Calculated properties

Compound  Space group  Case  Theory  Remark  Highest zone-center phonon frequency [cm-1]  experiment
SiSSe  No. 46  +2% biaxial strain in the (010) plane, other dimensions held  rVV10  doubtful: it relaxed to a cell whose proportions differ from the given one's by over 8%; without LO-TO splitting  538  -
Al3Y  No. 221  on the lattice of Mg3Y  DFT-r2SCAN  without LO-TO splitting  177  -
Ti2SnN  No. 166  on the lattice of Ti2GeN  PET-OMAD-S (machine-learned potential)  without LO-TO splitting  654  -
KMg4Sb3  No. 123  -  MACE-MPA-0 (machine-learned potential)  without LO-TO splitting  246  -
211 MAX phase Ta2AlC  -  -3% biaxial strain in the (11-20) plane, other dimensions held  PET-MAD-S 1.6 (machine-learned potential)  without LO-TO splitting  660  -
Nb4Pt  No. 69  -  PET-OMAD-S (machine-learned potential)  without LO-TO splitting  212  -
PtCu2  No. 63  -  DFT-r2SCAN  without LO-TO splitting  227  -
Ni2B  I4/mcm  +2.4% uniaxial strain along [001]  HISS  without LO-TO splitting  458  -
HfTiO  No. 156  on the lattice of HfZrO  DFT-r2SCAN  without LO-TO splitting  340  -
ordered WGe0.5Si1.5  No. 129  -  PET-OMAD-S (machine-learned potential)  without LO-TO splitting  419  -
double perovskite Sr2AlNbO6  -  +0.8% uniaxial strain along [110]  DFT-r2SCAN  without LO-TO splitting  844  -
Sc2AsSe  P4/mmm  -  MACE-MPA-0 (machine-learned potential)  without LO-TO splitting  231  -
Mg5O2Te3  No. 119  -  HISS  without LO-TO splitting  483  -
SrMoF6  No. 149  -  DFT (LDA)  without LO-TO splitting  633  -
NiTe  No. 166  +2% uniaxial strain along [1-100]  r²SCAN+D3(BJ)  without LO-TO splitting  248  -
V2B3  No. 63  +1% uniaxial strain along [100]  DFT-r2SCAN  without LO-TO splitting  936  -
Ni3Sn-type Ni3In  -  -1.6% uniaxial strain along [1-100]  PET-OMat-S (machine-learned potential)  without LO-TO splitting  261  -
MgSn2S2Se  No. 71  on the lattice of MgPb2S2Se  DFT-r2SCAN  without LO-TO splitting  196  -
ZnInAl3  Cm  -  PET-OMAD-S (machine-learned potential)  doubtful; without LO-TO splitting  341  -
rutile-type ZrO2  -  at 4 GPa  DFT-PBEsol  without LO-TO splitting  790  ZrO2 (monoclinic, P21/c) at ambient pressure: highest zone-centre phonon 757 cm⁻¹ (highest Raman-active mode, Raman spectroscopy)
Ba2Y2LiAg3  No. 107  -  DFT-PBEsol  without LO-TO splitting  297  -
Sc2FeRuIn2  No. 38  +1.2% uniaxial strain along [100]  DFT-PBEsol  without LO-TO splitting  281  -
RbLiPtF6  P312  -  DFT-r2SCAN  without LO-TO splitting  592  -
Cs2PbGeBr6  No. 148  at 3 GPa  DFT-PBEsol  without LO-TO splitting  184  -